Formula, Space group, Case, Theory, Result
ScZn2Ge, P4/mmm, -, PBEsol, wavenumber of the lowest-lying optical phonon at the Brillouin zone centre (negative if imaginary) 113.4 cm^-1; ρph(300 K) in the ab plane 8.851 micro-ohm cm; phonon-limited resistivity along the c axis at 300 K 11.81 micro-ohm cm; EPC constant λ 0.272; electron mean free path at 300 K 13.96 nm
Nb5Fe, P4/mmm, under biaxial strain of -0.8% in the (001) plane, r2SCAN, wavenumber of the lowest-lying optical phonon at the Brillouin zone centre (negative if imaginary) 70.81 cm^-1